DFT results

HSE06 gives the (100) surface of TaPd2 (space group Immm) (5.7 Å film) (remark: doubtful: it includes the strain energy of another functional's geometry) a surface formation energy of 2.34 J/m².

HSE06 predicts that MgCdS2 (space group Cm) has a computed Eg of 3.15 eV.

PET-OMAD-S (machine-learned potential) gives the (10-11) surface of V2Mo3 (space group R-3m) (7.2 Å film) a surface formation energy of 3.29 J/m².

HSE06 predicts that the Cu_Ru defect in Mo3Ru (space group Pm-3n) (1/8 substitution) has an electronic density of states near the Fermi level (within about 0.4 eV) of 0.815 states/eV per atom.

r2SCAN gives a (11-20) surface slab of CuCoS2 (~12 Å thick, indexed on the ordered crystal's axes, outermost Co replaced by Ni) an electronic density of states near the Fermi level (within about 0.2 eV) of 0.269 states/eV per atom.

r2SCAN predicts that the Co_Zr^{0} defect in ZrCo2Zn (space group Fm-3m) (32-atom simulation cell) has a mean radial displacement of the defect's first coordination shell (positive outward) of -0.145 Å and a greatest distance moved by any host atom of 0.145 Å.

r2SCAN predicts that a neutral O vacancy (next to 1 Mo and 1 Nb) in VNbMo2O10 (space group P4mm) (28-atom cell, from the pure elements) has a defect formation enthalpy ΔHf of 5.18 eV.

WC predicts that the (0001) Mg3BN3 surface (space group P63/m) (4.5-Å-thick slab) (remark: doubtful: it includes the strain energy of another functional's geometry) has a surface formation energy of 0.74 J/m².